[strained cells' stresses (r2SCAN+rVV10)] ordered MgSe₀.₂S₀.₈ (space group I4/m), temperature: 600, bands: hse06, carriers: electrons, doping: 19: longitudinal modulus, as AMSET was given it = 153 GPa
[strained cells' stresses (r2SCAN+rVV10)] In₃AsSe₆ (space group P-1): longitudinal modulus, as AMSET was given it = 41 GPa
[strained cells' stresses (r2SCAN+rVV10)] CdBe₄Te₅ (space group I-4m2): longitudinal modulus, as AMSET was given it = 100 GPa
[strained cells' stresses (r2SCAN+rVV10)] CuAlTe2 (space group I-42d): longitudinal modulus, as AMSET was given it = 95 GPa
[strained cells' stresses (r2SCAN)] AgAlSnSe₄ (space group I-4): longitudinal modulus, as AMSET was given it = 52 GPa
[strained cells' stresses (r2SCAN+rVV10)] indium diiodide (space group Pnna): longitudinal modulus, as AMSET was given it = 22 GPa
[strained cells' stresses (r2SCAN+rVV10)] inverse spinel zinc orthostannate (space group P4₁22), temperature: 600, carriers: holes, doping: 19: longitudinal modulus, as AMSET was given it = 255 GPa
[strained cells' stresses (r2SCAN+rVV10)] La₂OSe₂ (space group P2₁/c): longitudinal modulus, as AMSET was given it = 120 GPa
[strained cells' stresses (r2SCAN+rVV10)] MgHg₂Se₂S (space group Cmc2₁): longitudinal modulus, as AMSET was given it = 74 GPa
[strained cells' stresses (r2SCAN+rVV10)] Al₂CS (space group I-42d): longitudinal modulus, as AMSET was given it = 222 GPa
[strained cells' stresses (r2SCAN+rVV10)] chalcopyrite MgGeSb₂: longitudinal modulus, as AMSET was given it = 74 GPa
[strained cells' stresses (r2SCAN)] olivine-type Mg₂SiS₄ (space group Pnma): longitudinal modulus, as AMSET was given it = 106 GPa
[strained cells' stresses (r2SCAN+rVV10)] BaCu2SnS4 (space group P3121): longitudinal modulus, as AMSET was given it = 100 GPa
[strained cells' stresses (r2SCAN+rVV10)] defect chalcopyrite CdGa2Se4 (space group I-4): longitudinal modulus, as AMSET was given it = 70 GPa
[strained cells' stresses (r2SCAN+rVV10)] BeAl₂SiN₄ (space group Pc), temperature: 900, bands: hse06, carriers: holes, doping: 19: longitudinal modulus, as AMSET was given it = 425 GPa
[strained cells' stresses (r2SCAN+rVV10)] BiSb₃Se₆ (space group P2₁/m): longitudinal modulus, as AMSET was given it = 43 GPa
[strained cells' stresses (r2SCAN)] ZnGeAsP (space group Cc), temperature: 300, bands: hse06, carriers: holes, doping: 19: longitudinal modulus, as AMSET was given it = 143 GPa
[strained cells' stresses (r2SCAN)] ZrSnTe4 (space group Cmc21): longitudinal modulus, as AMSET was given it = 35 GPa
[strained cells' stresses (r2SCAN+rVV10)] HgGa₄As₄Se (space group R3m): longitudinal modulus, as AMSET was given it = 121 GPa
[strained cells' stresses (r2SCAN+rVV10)] barium tritelluride (space group P-42₁m): longitudinal modulus, as AMSET was given it = 56 GPa
[strained cells' stresses (r2SCAN+U)] scheelite-type strontium tungstate: longitudinal modulus, as AMSET was given it = 121 GPa
[strained cells' stresses (r2SCAN+rVV10)] TlPt2Se3 (space group P-3m1): longitudinal modulus, as AMSET was given it = 73 GPa
[strained cells' stresses (r2SCAN+rVV10)] FeSbTe (space group P21/c): longitudinal modulus, as AMSET was given it = 224 GPa
[strained cells' stresses (r2SCAN+rVV10)] CsTe₄Se₂ (space group P1): longitudinal modulus, as AMSET was given it = 23 GPa
[strained cells' stresses (r2SCAN+rVV10)] Mg2SeS (space group R-3m), temperature: 900, bands: hse06, carriers: electrons, doping: 19: longitudinal modulus, as AMSET was given it = 144 GPa
[strained cells' stresses (r2SCAN)] LaVN3 (space group P21/c), temperature: 900, bands: hse06, carriers: electrons, doping: 19: longitudinal modulus, as AMSET was given it = 155 GPa
[strained cells' stresses (r2SCAN)] Sr₂Sn (space group Pnma): longitudinal modulus, as AMSET was given it = 48 GPa
[strained cells' stresses (r2SCAN+rVV10)] K2PtSe2 (space group Immm): longitudinal modulus, as AMSET was given it = 62 GPa
[strained cells' stresses (r2SCAN+rVV10)] ordered CuIn₀.₅Ga₀.₅Te₂ (space group I-4): longitudinal modulus, as AMSET was given it = 87 GPa
[strained cells' stresses (r2SCAN)] SrLaO₂Br (space group Cmcm): longitudinal modulus, as AMSET was given it = 53 GPa
[strained cells' stresses (r2SCAN+rVV10)] CuGePS (space group Pca2₁), temperature: 600, bands: hse06, carriers: electrons, doping: 19: longitudinal modulus, as AMSET was given it = 151 GPa
[r2SCAN] Ca₃(BO₃)P (space group P6₃/mmc), temperature: 600, carriers: electrons, doping: 19: longitudinal modulus, as AMSET was given it = 137 GPa